First-principles data

1. Co at the fcc Cu Σ13(510)[001] STGB, substitutional solute on the Cu site, 3.07 atoms nm⁻²: DFT (PBEsol) magnetic moment of the Co solute 1.67 μ_B
2. Co at the symmetric (11-21)[1-100] tilt GB in Ru (hcp), substitutional solute on the Ru site, 2.39 atoms nm⁻²: DFT-LDA (remark: the functionals differ on the solute's moment) magnetic moment of the Co solute 0.13 μ_B